HSE06 gives LiCu$_2$VSe$_4$ (Pma2, no. 28) a computed energy band gap of 1.72 eV.

r2SCAN+rVV10 gives RbGeBr$_3$ (Imma, no. 74) a magnetic moment per atom of 0.00 μ_B/atom.

HSE06 gives CsMgSF (Cmcm, no. 63) a volume per atom of 26.4 Å3/atom.

r2SCAN+rVV10 predicts that RbGeH3 (R3m) has a computed energy band gap of 2.17 eV.

r2SCAN predicts that Cs$_2$BaCdF$_6$ (Fm-3m, no. 225) (no spin) has a modulus of rigidity of 15 GPa and a tensile modulus of 41 GPa.

r2SCAN+U predicts that Cr$_2$VO$_5$ (C2/c, no. 15) has a max. atomic moment of 2.36 Bohr magnetons, a J$_s$ of 0.00 T and an energy change from FM to the most stable non-FM ordering of -40 meV per magnetic atom.

r2SCAN gives Sr$_2$NiNbO$_6$ (P4/m, no. 83) a ΔH$_f$ of -2.66 eV/atom.

r2SCAN+rVV10 predicts that RbPaS$_3$ (Pm-3m, no. 221) has a modulus of rigidity of 34 GPa and a tensile modulus of 88 GPa.

r2SCAN+rVV10 predicts that CdI2-type FeI$_2$ has a crystallographic density D$_x$ of 5.44 g cm⁻³, an E$_{hull}$ (compound itself excluded from the hull) of 38 meV/atom and a cohesive energy of 2.92 eV/atom. Experiment gives it a density of 5.32 g/cm³ and a cohesive energy of 2.47 eV per atom (heats of formation).

r2SCAN+U gives Mn$_3$Fe$_2$F$_{12}$ (R-3c, no. 167) a magnetic moment per atom of 0.29 μ_B/atom.

r2SCAN+rVV10 gives In$_2$TeS (Cm, no. 8) a ΔH$_f$ of -0.54 eV/atom.

r2SCAN+rVV10 predicts that Cs$_3$Co$_2$Fe$_2$O$_8$ (P-4, no. 81) has a ΔH$_f$ of -1.61 eV/atom.

r2SCAN+rVV10 gives K$_3$AuGe$_4$ (Pmmn, no. 59) a magnetic moment per atom of 0.00 μ_B/atom.

HSE06 predicts that tetrarooseveltite (BiAsO$_4$) has a magnetic moment per atom of 0.00 μ_B/atom.

r2SCAN+U gives AlCrTaO$_6$ (P4$_2$nm, no. 102) a volume per atom of 10.0 Å3/atom.

PBEsol+DMFT at 600 K, paramagnetic predicts that CoVO$_3$ (P-1, no. 2) (double counting: following, kelvin: 600) has an E$_g$ (DMFT, paramagnetic) of 0.0 eV, a largest screened local moment along one axis from paramagnetic DMFT of 2.8 Bohr magnetons and a largest DMFT instantaneous on-site magnetic moment (z component) of 2.85 Bohr magnetons.